* Fr3AmSb2O6 (space group P-3m1): r2SCAN μ_0M_s 0.24 T